Computed values

GW (G₀W₀@r²SCAN) run on As2O7Ti [C2/c] finished: calculated band gap = 5.2 eV
DFT (r2SCAN) run on MoZnZr2 [P4/mmm] finished: energy of formation = -0.2 eV per atom
r²SCAN shifted to the HSE06 gap run on Ca6HNSi2 [P2_1/c] finished: refractive index at long wavelengths = 3.22, electronic permittivity = 10.4, refractive index at 589 nm = 4.02, birefringence at long wavelengths = 0.022, birefringence at 589 nm = 0.116, onset of direct absorption at 1 per μm = 1.39 eV
DFT (r2SCAN) run on O2PuTeY [I4mm] finished: magnetisation = 0.59 T